PBEsol run on zinc blende Si0.5Ge0.5 in F-43m, No. 216 finished: formation energy from the elements = 0.03 eV atom⁻¹
r2SCAN run on AuLi3 in Fm-3m, No. 225, Ni_{Au}, 1 in 8 finished: electronic density of states near the Fermi level (within about 0.4 eV) = 0.322 states/eV per atom
PET-MAD-S 1.6 (machine-learned potential) run on RuSe2(001) surface in Pa-3, No. 205, 11.9 Å film finished: surface energy γ = 1.06 J/m^2
PBE run on WMo6 in C2/m finished: volume per atom = 15.8 Å^3/atom
LDA run on MnCrGa2(110) surface in Fm-3m, No. 225, 8.2 Å film finished: vacuum work function = 4.98 eV
PBEsol run on BeCdHgSe3 in P3m1, No. 156 finished: formation energy from the elements = -0.42 eV atom⁻¹
LDA run on Sr2CuO2I2 in I4/mmm, No. 139 (remark: doubtful: it includes the strain energy of another functional's geometry) finished: formation energy from the elements = -2.09 eV atom⁻¹
PBE+D3(BJ) run on ordered In0.5Ga0.5Se in R3m, No. 160, ultrathin sheet, 1 layer finished: direction-averaged hole mass mh (harmonic mean) = 3.410 m₀